Simulation summary

Q: What does r2SCAN give for TlBiO₄ in P2₁/c, No. 14?
A: The density is 9.27 g/cm³, the energy above competing phases is 42 meV/atom and the cohesive energy is 3.46 eV/atom.

Task: estimate the r2SCAN result for HfGe₂N₄ in Pnma, No. 62.
Answer: volume 12.3 Å³/atom

Task: estimate the r2SCAN result for Cu₂TaO₃ in P1, No. 1.
Answer: formation energy -1.89 eV/atom

Task: estimate the HSE06 result for K₇Na₇Ta₂Nb₁₂O₂₈ in P3̄, No. 147.
Answer: calculated band gap with spin-orbit coupling 2.17 eV